Simulation summary

According to HSEsol, trigonal La₂SeS₂ (P3̄m1) has a volume of 27.2 Å³/atom.

At the strained cells' levels (r2SCAN, without spin-orbit coupling) level, CdIn2SiAs4 (I-42m) shows a holes' deformation potential of 1.3 eV.

According to HSE06+D3, ZrCl2 (P63/mmc) has a computed least direct gap of 2.11 eV, a computed band gap with spin-orbit coupling of 1.31 eV, a density of 4.40 g/cm³ and an energy above competing phases of -110 meV/atom.

According to r2SCAN meta-GGA, monoclinic Pr₂CuSi (P2₁/m) has a shear modulus of 26 GPa and a Young's modulus of 69 GPa.